Simulation summary

r²SCAN+rVV10 run on clean Si(001) 2×1, reaction AsH2C(CH3)3(g) → AsHC(CH3)3* + H* (dissociative adsorption) at neighbouring atoms of two dimers in one row (bare Si and bare Si), 2.36 nm² slab cell finished: zero-point energy correction to the activation energy from the adsorbed state = -0.10 eV, ZPE correction to the transition state energy, referenced to the separated reactants = -0.07 eV, change in zero-point energy on adsorption, before reaction = 0.03 eV
r²SCAN+rVV10 run on amorphous SiO2 with 4.1 OH per nm², reaction O-H* + O-AlMeCl* → (O)2AlCl* + CH4 (later ligand exchange; following O-H* + AlMe2Cl → O-AlMeCl* + CH4; the grafted Al is bonded to one O and one OH of the surface), 1.45 nm² cell (remark: one patch of a glass that a learned potential made) finished: ZPVE correction to the activation barrier = -0.10 eV, zero-point energy correction to the reaction energy to the separated products = -0.04 eV